DFT results

formula & symmetry & case & method & result \\
\hline
Fe3 Ga1 O6 & R3 & - & MACE-MPA-0 (machine-learned potential) & wavenumber of the lowest-lying optical phonon at the Brillouin zone centre (negative if imaginary) 136.8 cm⁻¹ \\
MnFe2Ni3 & C2/m & - & PET-OMat-S (machine-learned potential) & wavenumber of the lowest-lying optical phonon at the Brillouin zone centre (negative if imaginary) 142.9 cm⁻¹ \\
wurtzite CdTe & P6₃mc & +1% biaxial strain in the (0001) plane & Stillinger-Weber (force field) & wavenumber of the lowest-lying optical phonon at the Brillouin zone centre (negative if imaginary) 47.55 cm⁻¹ \\
Li1 Sb1 Se2 & - & 2D sheet, +1% biaxial strain in its plane & PBEsol & wavenumber of the lowest-lying optical phonon at the Brillouin zone centre (negative if imaginary) -58.56 cm⁻¹ \\
Mg3 Se1 Te2 & Imm2 & +0.75% biaxial strain in the (010) plane & LDA & wavenumber of the lowest-lying optical phonon at the Brillouin zone centre (negative if imaginary) 50.65 cm⁻¹ \\
Cd1 Cl4 Ni1 & C2/m & +2.4% uniaxial strain along [010] & rVV10 & wavenumber of the lowest-lying optical phonon at the Brillouin zone centre (negative if imaginary) 73.16 cm⁻¹ \\
Cd3GaC & Pm-3m & - & PBE & wavenumber of the lowest-lying optical phonon at the Brillouin zone centre (negative if imaginary) -98.80 cm⁻¹ \\
In1 Sn1 Sr1 & P6₃/mmc & - & MACE-MPA-0 (machine-learned potential) & wavenumber of the lowest-lying optical phonon at the Brillouin zone centre (negative if imaginary) 32.21 cm⁻¹ \\
CaF2-type CoSi₂ & - & -2% biaxial strain in the (001) plane & PW91 & wavenumber of the lowest-lying optical phonon at the Brillouin zone centre (negative if imaginary) 315.0 cm⁻¹ \\
L10 FePd & - & - & PBE & wavenumber of the lowest-lying optical phonon at the Brillouin zone centre (negative if imaginary) 163.4 cm⁻¹ \\
Ge1 Si1 Ti2 & Pmmm & - & LDA & wavenumber of the lowest-lying optical phonon at the Brillouin zone centre (negative if imaginary) 93.08 cm⁻¹ \\
Ba2 Hg1 O4 Zn1 & P4/mmm & - & PBE+D3 & wavenumber of the lowest-lying optical phonon at the Brillouin zone centre (negative if imaginary) 52.64 cm⁻¹ \\
Cd1 Se1 Te1 Zn1 & Pmm2 & -2.4% biaxial strain in the (100) plane, other dimensions held & SevenNet-l3i5+D3(BJ) (machine-learned potential) & wavenumber of the lowest-lying optical phonon at the Brillouin zone centre (negative if imaginary) 28.71 cm⁻¹ \\
CuPt-ordered In2PAs & R3m & - & PBEsol & wavenumber of the lowest-lying optical phonon at the Brillouin zone centre (negative if imaginary) 46.20 cm⁻¹ \\
CdZnS2 & P-4m2 & - & PBE & wavenumber of the lowest-lying optical phonon at the Brillouin zone centre (negative if imaginary) 69.88 cm⁻¹; ⟨ε_∞⟩ 6.115; directionally averaged long-wavelength refractive index 2.473 \\
Co3Ni2Si10 & C2/m & - & MACE-MPA-0 (machine-learned potential) & wavenumber of the lowest-lying optical phonon at the Brillouin zone centre (negative if imaginary) 109.1 cm⁻¹ \\